Crystal & Symmetry & System & Functional & Remark & Result \\
\hline
monoclinic Ba₂MgGa₂As₄ & C2/m & - & SevenNet-0 (machine-learned potential) & - & formation energy -0.78 eV per atom \\
Ca2Cr3O8 & C2/m & - & BEEF-vdW & - & calculated band gap 0.00 eV \\
monoclinic B₄PAs₂Sb & Cm & - & DFT (r2SCAN) & - & shortest distance between two atoms 1.939 Å \\
orthorhombic Sr₂Zn₃O₅ & Immm & - & DFT (LDA) & - & hole mass (harmonic mean over directions) 1.236 m_e \\
Co7Al & Fm-3m & - & DFT (r2SCAN) & - & lattice constant a 7.084 Å \\
SrCa5Pt3Li3 & Cm & - & hybrid DFT (HSE06) & - & formation energy -0.53 eV per atom \\
Li2TlCl3 & P-4m2 & - & WC & - & calculated band gap 3.68 eV \\
tetragonal Sr₂MnGe₂OS₆ & P-42₁m & Sb replacing Ge, substituted fraction x = 1/8 & r²SCAN+rVV10 & not the ground state & net spin moment of the cell 21 μB; largest spin moment on one atom 4.349 μB \\
orthorhombic HfZrN₂ & Pmmn & (001) slab, thickness t = 16.3 Å & hybrid DFT (HSE06) & - & work function 3.61 eV \\
monoclinic HfZrRuSi₂ & C2/m & - & DFT (r2SCAN) & - & density of states within about 0.4 eV of the Fermi level 0.448 states/eV per atom \\
IrB3 & P-6m2 & (11-20) surface, 4.4 Å film & SG4 & - & work function 5.25 eV \\
tetragonal Hf₂Cu₂GeSiSb₂ & P-4m2 & - & hybrid DFT (HSE06) & - & density of states within about 0.4 eV of the Fermi level 0.177 states/eV per atom \\